Calculated properties

formula & symmetry & theory & compression modulus [GPa] & measured \\
\hline
Ba3Mg4Zn2Sb6 & P31m & PET-OMat-S (machine-learned potential) & 36 & - \\
Ni2SnSb & Pmmn & DFT-PBEsol & 132 & - \\
hexagonal La2O3 & - & DFT-r2SCAN & 122 & bulk modulus = 113 GPa (A-type hexagonal) \\
AuAlS2 & R-3m & DFT-PBEsol & 86 & - \\
ZrRh8Sb2 & Immm & PET-OMAD-S (machine-learned potential) & 189 & - \\
Sc5GeS5 & C2/m & DFT-PBEsol & 84 & - \\
Ga2S2Se & I4_1md & DFT-PBEsol & 28 & - \\
In2Ga5Sb7 & Cm & PET-OMat-S (machine-learned potential) & 40 & - \\
NbRu2Zn & Immm & PET-OMAD-S (machine-learned potential) & 221 & - \\
V3Se & Pm-3n & PET-OMat-S (machine-learned potential) & 161 & - \\
CoCu2 & Fm-3m & MACE-MPA-0 (machine-learned potential) & 88 & - \\
W4MoC5 & P-6m2 & optB88-vdW & 376 & - \\